| Compound | Space group | Method | Result |
|---|---|---|---|
| Cs2NpTe3 | Cmcm, orthorhombic | r2SCAN+rVV10 | m*_DOS (electrons) 2.5 m₀; electron effective density of states (Nc) at room temperature 9.9e+19 cm⁻³; energy offset of the next same-spin conduction band 0.11 eV; mh 0.29 m₀; density of states effective mass of holes 3.9 m₀; Nv at room temperature 2e+20 cm⁻³ |
| AgTiVO5 | C2/c, monoclinic | r2SCAN | m*_DOS (electrons) 1.2 m₀; electron effective density of states (Nc) at room temperature 3.1e+19 cm⁻³; energy difference between the first and second conduction bands 0.35 eV; mh 5.6 m₀; density of states effective mass of holes 13 m₀; Nv at room temperature 1.1e+21 cm⁻³ |
| K2Cd2SeS2 | C2/m, monoclinic | r2SCAN+rVV10 | m*_DOS (electrons) 0.27 m₀; electron effective density of states (Nc) at room temperature 3.5e+18 cm⁻³; energy difference between the first and second conduction bands 1.93 eV; mh 1.1 m₀; density of states effective mass of holes 3.0 m₀; Nv at room temperature 1.3e+20 cm⁻³ |
| CsIn4Cl5 | C2/m | r2SCAN+rVV10 | m*_DOS (electrons) 1.4 m₀; electron effective density of states (Nc) at room temperature 4.2e+19 cm⁻³; energy difference between the first and second conduction bands 0.59 eV; mh 0.81 m₀; density of states effective mass of holes 1.4 m₀; Nv at room temperature 4.2e+19 cm⁻³ |
| Na2La2PaSe6 | C2/m, monoclinic | r2SCAN+rVV10 | m*_DOS (electrons) 2.5 m₀; electron effective density of states (Nc) at room temperature 9.7e+19 cm⁻³; energy offset of the next same-spin conduction band 0.00 eV; separation between the spin-up and spin-down conduction band minima 0.09 eV; density of states effective mass of holes 14 m₀; Nv at room temperature 1.3e+21 cm⁻³ |
| C8H5NiS3Se2 | P21, monoclinic | r2SCAN+rVV10 | m*_DOS (electrons) 9.4 m₀; electron effective density of states (Nc) at room temperature 7.2e+20 cm⁻³; energy offset of the next same-spin conduction band 0.00 eV; mh 6.2 m₀; density of states effective mass of holes 5.0 m₀; Nv at room temperature 2.8e+20 cm⁻³ |
| Fr2KZrOF5 | I4mm, tetragonal | r2SCAN | m*_DOS (electrons) 0.44 m₀; electron effective density of states (Nc) at room temperature 7.2e+18 cm⁻³; energy difference between the first and second conduction bands 0.12 eV; mh 3.7 m₀; density of states effective mass of holes 19 m₀; Nv at room temperature 2e+21 cm⁻³ |
| Ba2Cu2ThTe5 | C2/m, monoclinic | r2SCAN+rVV10 | m*_DOS (electrons) 0.48 m₀; electron effective density of states (Nc) at room temperature 8.4e+18 cm⁻³; energy difference between the first and second conduction bands 0.89 eV; mh 0.84 m₀; density of states effective mass of holes 1.3 m₀; Nv at room temperature 3.8e+19 cm⁻³ |
| K4CuNp3O12 | I4/mmm, tetragonal | r2SCAN | m*_DOS (electrons) 4.2 m₀; electron effective density of states (Nc) at room temperature 2.2e+20 cm⁻³; energy offset of the next same-spin conduction band 0.91 eV; separation between the spin-up and spin-down conduction band minima 0.73 eV; density of states effective mass of holes 18 m₀; Nv at room temperature 2e+21 cm⁻³ |
| RbUTaS6 | P312, trigonal | r2SCAN+rVV10 | m*_DOS (electrons) 24 m₀; electron effective density of states (Nc) at room temperature 2.9e+21 cm⁻³; energy difference between the first and second conduction bands 0.00 eV; mh 1.4 m₀; density of states effective mass of holes 2.4 m₀; Nv at room temperature 9.1e+19 cm⁻³ |
| Ba3BiRuIrO9 | Cc, monoclinic | r2SCAN | m*_DOS (electrons) 11 m₀; electron effective density of states (Nc) at room temperature 9.4e+20 cm⁻³; energy offset of the next same-spin conduction band 0.01 eV; mh 6.9 m₀; density of states effective mass of holes 7.9 m₀; Nv at room temperature 5.6e+20 cm⁻³ |
| C4H8ClLiO2 | P212121, orthorhombic | r2SCAN+rVV10 | m*_DOS (electrons) 2.0 m₀; electron effective density of states (Nc) at room temperature 7e+19 cm⁻³; energy difference between the first and second conduction bands 0.00 eV; mh 14 m₀; density of states effective mass of holes 11 m₀; Nv at room temperature 9.7e+20 cm⁻³ |
| C5H4O2 | Pna21 | r2SCAN+rVV10 | m*_DOS (electrons) 3.8 m₀; electron effective density of states (Nc) at room temperature 1.9e+20 cm⁻³; energy difference between the first and second conduction bands 0.00 eV; mh 25 m₀; density of states effective mass of holes 22 m₀; Nv at room temperature 2.6e+21 cm⁻³ |
| C15H14O2 | P-1 | r2SCAN+rVV10 | m*_DOS (electrons) 4.4 m₀; electron effective density of states (Nc) at room temperature 2.3e+20 cm⁻³; energy difference between the first and second conduction bands 0.20 eV; mh 7.1 m₀; density of states effective mass of holes 8.0 m₀; Nv at room temperature 5.6e+20 cm⁻³ |
| Sr(N3)Br | P21/m, monoclinic | r2SCAN | m*_DOS (electrons) 1.2 m₀; electron effective density of states (Nc) at room temperature 3.4e+19 cm⁻³; energy difference between the first and second conduction bands 0.09 eV; mh 1.9 m₀; density of states effective mass of holes 5.9 m₀; Nv at room temperature 3.6e+20 cm⁻³ |
| Na2SnGeCl6 | R3, rhombohedral | r2SCAN+rVV10 | m*_DOS (electrons) 5.0 m₀; electron effective density of states (Nc) at room temperature 2.8e+20 cm⁻³; energy difference between the first and second conduction bands 0.00 eV; mh 1.6 m₀; density of states effective mass of holes 1.5 m₀; Nv at room temperature 4.8e+19 cm⁻³ |